Calculated properties

## orthorhombic indium monosulfide, started as Pnnm
DFT-r2SCAN results
remark: doubtful: it relaxed to a cell whose proportions differ from the given one's by over 8%
isotropic shear modulus μ (Hill approximation): 19.56 GPa
Young's modulus (Voigt–Reuss–Hill average): 47.34 GPa
Poisson's ratio (Voigt–Reuss–Hill average): 0.210
longitudinal wave velocity of the polycrystalline aggregate: 3.295 km s⁻¹
aggregate shear-wave velocity V_S: 1.995 km s⁻¹

## tetragonal ordered Ga0.5Al0.5P (space group P-4m2)
DFT-PBEsol results
isotropic shear modulus μ (Hill approximation): 49.24 GPa
Young's modulus (Voigt–Reuss–Hill average): 124.0 GPa
C11: 161.0 GPa
C12: 33.41 GPa
C13: 63.15 GPa

## B1 zinc oxide
PET-OMat-S (machine-learned potential) results
isotropic shear modulus μ (Hill approximation): 56.89 GPa
Young's modulus (Voigt–Reuss–Hill average): 152.6 GPa
C11: 206.4 GPa
C12: 137.1 GPa
C44: 79.25 GPa
Poisson's ratio (Voigt–Reuss–Hill average): 0.341
experiment: ZnO (P63mc): Young's modulus 127 GPa (ceramic, 298 K, extrapolated to zero porosity); ZnO (wurtzite, P63mc): Poisson's ratio 0.357 (single crystal, 293 K, Hill average from single-crystal constants, ultrasonic pulse); ZnO (zincite, P63mc): shear modulus 46.3 GPa (298 K, isotropic average, constant electric field)

## alpha-SnSe (space group Pnma)
rev-vdW-DF2 results
isotropic shear modulus μ (Hill approximation): 18.37 GPa
Young's modulus (Voigt–Reuss–Hill average): 45.67 GPa
Poisson's ratio (Voigt–Reuss–Hill average): 0.243
experiment: shear modulus 16 GPa (α), Young's modulus 26.4 GPa (ultrasonic pulse echo), Poisson's ratio 0.37 (ultrasonic pulse echo)

## diamond-cubic germanium
DFT-PBEsol results
isotropic shear modulus μ (Hill approximation): 46.38 GPa
Young's modulus (Voigt–Reuss–Hill average): 113.8 GPa
C11: 111.3 GPa
C44: 60.25 GPa
Poisson's ratio (Voigt–Reuss–Hill average): 0.227
empirical Vickers hardness estimate: 7.004 GPa
experiment: shear modulus 54.8 GPa, Young's modulus 128 GPa, C11 129.2 GPa (diamond, single crystal), C44 66.66 GPa (single crystal, 298 K), Poisson's ratio 0.27 (298 K), Knoop hardness 800 kgf/mm² (diamond, 298 K)

## tetragonal Co3Fe2Pt3 (space group P-4m2)
PET-OMat-S (machine-learned potential) results
isotropic shear modulus μ (Hill approximation): 86.44 GPa
Young's modulus (Voigt–Reuss–Hill average): 140.3 GPa
C11: 86.55 GPa
C12: -6.13 GPa
C13: 4.60 GPa
C33: 138.0 GPa

## cubic ordered Sn0.5Ge0.5 (space group F-43m)
PET-OMat-S (machine-learned potential) results
isotropic shear modulus μ (Hill approximation): 27.00 GPa
Young's modulus (Voigt–Reuss–Hill average): 67.06 GPa
total energy with respect to the P3m1 structure: -36.77 meV/atom
Poisson's ratio (Voigt–Reuss–Hill average): 0.242
empirical Vickers hardness estimate: 4.077 GPa
longitudinal wave velocity of the polycrystalline aggregate: 3.870 km s⁻¹

## rhombohedral silver nitrate (space group R3c)
DFT-PBEsol results
isotropic shear modulus μ (Hill approximation): 9.76 GPa
Young's modulus (Voigt–Reuss–Hill average): 26.33 GPa
C11: 58.64 GPa
C12: 35.10 GPa
C13: 22.47 GPa
C33: 24.75 GPa